First-principles data

NaCl-type TlI; the relaxation of a second structure type (r2SCAN); theoretical Kohn–Sham gap change on transformation to the zincblende phase: 0.48 eV; volumetric change ΔV/V on adopting the sphalerite (B3) structure: 39.9 %
rock-salt CdO; the relaxation of a second structure type (r2SCAN); theoretical Kohn–Sham gap change on transformation to the zincblende phase: -0.04 eV; volumetric change ΔV/V on adopting the sphalerite (B3) structure: 25.2 %
rock-salt LiI; the relaxation of a second structure type (r2SCAN); theoretical Kohn–Sham gap change on transformation to the zincblende phase: 0.06 eV; volumetric change ΔV/V on adopting the sphalerite (B3) structure: 20.8 %